Simulation summary

We ran HISS on P on Si's site next to P on Si's site in beta-Si3N4 (space group P63/m) (net spin 0 μB at charge +2 and 1 μB at charge +1) (remark: one charge is never the lowest (negative U); the pair isn't bound at some charges) and found that its mass-weighted structural difference ΔQ = (Σ m_i ΔR_i²)^½ between charge states +2 and +1 is 2.46 amu^½ Å and its maximum ionic displacement between the +2 and +1 charge states is 0.34 Å. When the Zn_In-H_i complex in cubic In2O3 (on In bonded to 6 O at 2.19 Å on average, magnetization 1 μB per cell at charge +1 and 0 μB per cell at charge 0, not the lowest-energy form at charge +1) is calculated with hybrid DFT (HSE06), the mass-weighted structural difference ΔQ = (Σ m_i ΔR_i²)^½ between charge states +1 and 0 is 1.50 amu^½ Å and the maximum ionic displacement between the +1 and 0 charge states is 0.09 Å. When the Ni_Ti defect in rutile TiO2 (space group P42/mnm) (total magnetization (μB): 1 for q = +1, 0 for q = 0) is calculated with HISS (remark: one charge is never the lowest (negative U); the spin is unsure; the same atoms are lower as another defect; depends on the cell's size), the mass-weighted structural difference ΔQ = (Σ m_i ΔR_i²)^½ between charge states +1 and 0 is 2.91 amu^½ Å and the maximum ionic displacement between the +1 and 0 charge states is 0.25 Å. When Pt on Zr's site in monoclinic ZrO2 (space group P21/c) (net spin 1 μB at charge -1 and 0 μB at charge -2, in a metastable form at charge -1) is calculated with DFT (r2SCAN) (remark: one charge is never the lowest (negative U)), the mass-weighted structural difference ΔQ = (Σ m_i ΔR_i²)^½ between charge states -1 and -2 is 3.03 amu^½ Å and the maximum ionic displacement between the -1 and -2 charge states is 0.18 Å.